* monoclinic Sc<sub>3</sub>Se<sub>2</sub>S<sub>2</sub> (space group C2/m), under biaxial strain of +2% in the (001) plane: HSE06 mean atomic volume 21.8 A^3/atom
* tetragonal Ba<sub>2</sub>V<sub>2</sub>Se<sub>2</sub>OF<sub>2</sub> (space group I4/mmm), +0.75% uniaxial strain parallel to [100]: r²SCAN+D3(BJ) (remark: not the ground state) net magnetic moment μ 0.67 Bohr magnetons per atom